| compound | symmetry | system | expt. | method | result |
|---|---|---|---|---|---|
| ScAlSe3 | C2/m | no spin | - | r²SCAN+rVV10 | density 4.09 g/cm³; cohesive energy per atom 4.67 eV atom⁻¹ |
| Ag6KNbO12Sc3Sm | P312 | - | - | r²SCAN | density 5.78 g/cm³ |
| GeSe | R-3m | - | GeSe (orthorhombic, Pnma): density = 5.529 g/cm³ | r²SCAN+D4 | density 5.25 g/cm³; energy relative to the most stable decomposition products -7 meV per atom |
| NiS6Sb2Sn | Pmn21 | - | - | r²SCAN+rVV10 | density 4.71 g/cm³; energy relative to the most stable decomposition products 18 meV per atom; cohesive energy per atom 3.64 eV atom⁻¹ |
| K2Po4Zn7 | P-1 | nonmagnetic calculation | - | r²SCAN | density 5.95 g/cm³; cohesive energy per atom 1.90 eV atom⁻¹ |
| Dy2MoO5 | P2/m | - | - | r²SCAN | density 7.91 g/cm³; energy relative to the most stable decomposition products 33 meV per atom |
| AlAsO4 | I-4 | - | AlAsO4 (P3121): density = 3.25 g/cm³ | r²SCAN+rVV10 | density 2.92 g/cm³; energy relative to the most stable decomposition products 62 meV per atom; cohesive energy per atom 5.21 eV atom⁻¹ |
| Hf4Mn3Mo5 | P-6m2 | - | - | r²SCAN | density 10.90 g/cm³; cohesive energy per atom 5.41 eV atom⁻¹; DOS(E_F) 0.799 per eV per atom |